r²SCAN run on Ca2RuGa6 (P-3m1) finished: number of 4d electrons per ruthenium atom in filled states = 7.6, occupied Ru 4d band center relative to the Fermi level = -2.02 eV, number of 4s electrons per gallium atom in filled states = 1.2, occupied Ga 4s band center relative to the Fermi level = -6.24 eV, number of 4p electrons per gallium atom in filled states = 2.2, occupied Ga 4p band center relative to the Fermi level = -3.24 eV
r²SCAN run on ZrTiRu (Imma) finished: number of 4d electrons per zirconium atom in filled states = 3.0, occupied Zr 4d band center relative to the Fermi level = -1.72 eV, number of 3d electrons per titanium atom in filled states = 2.9, occupied Ti 3d band center relative to the Fermi level = -1.65 eV, number of 4d electrons per ruthenium atom in filled states = 7.4, occupied Ru 4d band center relative to the Fermi level = -2.54 eV